DFT results

Calculations on the point defect F_O in Sr₂GaSbO₆ (I4/m) (Wyckoff 4e, x = 0, y = 0, z = 0.25) with HSE06 yield an E(+/0) - E_VBM of 3.22 eV and an E_CBM - E(+/0) of 0.01 eV.
Calculations on a neutral Zr vacancy in rock-salt ZrN (Fm-3m) (Zr-rich) with r2SCAN yield a defect formation energy of 2.55 eV.
With r²SCAN with HSE06 band edges, we obtain for the point defect V_Ge in Be₂Ge₂As₃P (C2) (in the growth regime where the defect forms most readily) (remark: further charges may be stable) a formation energy with the Fermi level at midgap of 1.97 eV.
Calculations on Ga on Sc's site in Sc3Ga5O12 (Ia-3d) with r²SCAN with HSE06 band edges yield a PL FWHM (300 K, hole capture, initial charge -2) of 0.69 eV.
Calculations on the Y₆BSe₃S₂(010) surface (C2/m) (top layer SeS, then 2 Y) with r2SCAN yield a surface formation energy of 0.97 J/m2.
Calculations on the point defect V_Ge in kesterite Ag₂ZnGeS₄ with r²SCAN with HSE06 band edges (remark: further charges may be stable) yield an E(2+/+) - E_VBM of 0.71 eV, an E_CBM - E(2+/+) of 1.44 eV, an E(+/0) - E_VBM of 0.83 eV, an E_CBM - E(+/0) of 1.33 eV, an E(0/-) - E_VBM of 1.45 eV and an E_CBM - E(0/-) of 0.70 eV.
Calculations on the MgZn₂N₂(011̄1) surface (P3̄m1) (top layer N, then MgZn₂, from the bulk band edges) with r2SCAN yield a valence band maximum below the vacuum level of 3.21 eV.
Calculations on the point defect V_S in ordered Sc₂Se₀.₅S₂.₅ (C2/m) (4i Wyckoff site with reduced coordinates (0.34, 0, 0.67)) with HSE06 (remark: further charges may be stable) yield an E(2+/+) - E_VBM of 0.92 eV, an E_CBM - E(2+/+) of 0.07 eV, an E(+/0) - E_VBM of 0.97 eV and an E_CBM - E(+/0) of 0.02 eV.
With r²SCAN+rVV10, we obtain for a random alloy of Pb0.633Zn0.367Te (Fm-3m) (remark: The cell didn't keep the structure that is given, since its atoms moved up to 1.5 Å from their sites, so its values are those of a distorted form) an average Pb–Te bond length of 3.26 Å and an average Zn–Te bond length of 3.26 Å.
Calculations on the point defect Sn_In in BaIn₂Se₄ (Fddd) (Wyckoff position 32h (0.12, 0.26, 0.75)) with r²SCAN+rVV10 with HSE06 band edges yield a PL FWHM (300 K, hole capture, initial charge 0) of 0.41 eV.
With r²SCAN with HSE06 band edges, we obtain for the point defect Hᵢ in ordered Ba₁.₅Ca₀.₅Si (Ibam) (in the growth regime where the defect forms most readily) a defect formation energy of the +1 charge state for EF at the valence band edge of 0.42 eV and a defect formation energy of the -1 charge state for EF at the valence band edge of 0.87 eV.
With r²SCAN with HSE06 band edges, we obtain for the point defect V_B in wurtzite BP (P6₃mc) (remark: further charges may be stable) an E(0/-) - E_VBM of 0.82 eV, an E_CBM - E(0/-) of 0.89 eV, an E(-/2-) - E_VBM of 1.48 eV and an E_CBM - E(-/2-) of 0.23 eV.